LaMn2AlGaB [P4mm] | r2SCAN (remark: doubtful) | elastic constant C<sub>44</sub> 75.43 GPa | ν<sub>H</sub> 0.200 | longitudinal wave velocity of the polycrystalline aggregate 5.608 km s⁻¹ | shear sound speed (polycrystalline) 3.433 km s⁻¹ | elastic Debye temperature θ<sub>D</sub> 440.9 K